DFT results

amorphous In-Ga-Zn-O (In:Ga:Zn = 5:1:3), O atom (bonded to 2 In, 1 Ga and 1 Zn at 1.85 to 2.23 Å), melt-quench model no. 1, without defects; r²SCAN with semicore states (remark: such values missed their lab check; a learned potential made the glass); quadrupole coupling C_Q of ¹⁷O: 2.97 MHz
gaseous Zn, name: zinc atom; ωB97M-V//ωB97X-D3(BJ) (remark: not checked against measurements); adiabatic ionization energy: 9.43 eV
polar orthorhombic (Pca21) HfO₂ with Ce on 6.25% of the cation sites, Hf₃₀Ce₂O₆₄ SQS (one configuration), (001) film strained biaxially by -2%, collective polarization reversal, o-t-o path; HSE06 on r²SCAN+rVV10 geometries (remark: not checked against measurements); switching barrier: 67.1 meV per formula unit
InGaZnO4 (P2/m), W on In's site next to a vacancy of In, Ga and Zn ordered in rows, charge +2, spin 1, on the In site with 6 O at a mean 2.19 Å and the In site with 6 O at a mean 2.19 Å, about C2 symmetry, nucleus: W with 6 O at 1.80 to 2.07 Å, part of the defect, 5.2 Å from the atom with the most spin; DD-PBE0 on HSE06 geometries (remark: transition-metal guests' couplings missed their lab check; the isotropic part lacks core polarization); axial ¹⁸³W hyperfine coupling b (A∥ = a + 2b): 0.01 MHz
gaseous GaCl2(NMe2), name: dichloro(dimethylamido)gallium; ωB97X-D3(BJ); zero-point energy: 2.330 eV
Mo_4/ML-MoSe₂ (ML = monolayer), lowest in energy among the flat-lying isomers; r²SCAN+rVV10; shortest Mo-Mo distance within the cluster: 2.26 Å; shortest distance to a surface Se atom: 2.56 Å; net Bader charge on the cluster: 0.88 e; net Hirshfeld spin moment on the cluster: 0.0 μB; adhesion energy against the free cluster frozen in this shape (positive if bound): 3.00 eV
amorphous In-Ga-Zn-O (In:Ga:Zn = 3:1:1), Ga atom (neighbours O at 1.82, 1.84 and 1.94 Å; H at 1.56 Å; nearest metal In at 3.05 Å; 1.56 Å from the defect) at interstitial H (charge -1; as H on metal; nearest metals Ga at 1.6 Å, Ga at 2.1 Å, Ga at 3.1 Å, In at 3.2 Å and In at 3.2 Å); r²SCAN ΔSCF (remark: not checked against measurements; a learned potential made the glass; usually not the lowest form at this charge; without the cell's charged background, about 0.2 eV higher per unit of positive charge); core-level Ga 2p binding-energy shift (relative to its element's mean in the defect-free film): -0.73 eV
polar orthorhombic (Pca21) Hf₀.₅Zr₀.₅O₂ with Ti on 6.25% of the cation sites, in-plane lattice fixed to the polar phase's (001) plane at -2% biaxial strain, most stable orientation of this phase, one Hf₁₅Zr₁₅Ti₂O₆₄ special quasirandom structure; DFT (PBEsol) (remark: not checked against measurements); theoretical band gap (counting any defect levels): 3.03 eV
the gas-phase ion-pair formation e⁻ + GaH(NH3) → GaH⁻ + NH3⁺ + e⁻; PBE0-D3(BJ)//ωB97X-D3(BJ) (remark: not checked against measurements); thermochemical threshold energy at 0 K: 10.24 eV
silicon (Si), monovacancy (VSi), spin state with total moment 0 μB for defect charge 0 and 1 μB for defect charge -1; hybrid DFT (HSE06) (remark: the spin is unsure; from an extrapolated curve; such barriers missed their lab check, and real ones can be far lower); classical capture barrier from the configuration-coordinate curves (electron capture at charge 0): 0.02 eV
SiH₂N(CH₃)₂ on Si-terminated tetragonal WSi₂(112); RPBE//rev-vdW-DF2 (remark: the same calculation in rev-vdW-DF2 missed its lab check); formation energy (against CH4(g), NH3(g), SiH4(g) and H2(g)): 1.30 eV
Cu3Au-type Zr₃In, after r2SCAN structural relaxation; PBEsol + Boltzmann transport with a constant mean free path (remark: the same calculation in r2SCAN missed its lab check); apparent carrier density from the size of the mean Hall coefficient at 295 K: 2.15 ×10²² cm⁻³; Hall mobility at 295 K per nm of mean free path: 1.94 cm²/(V s)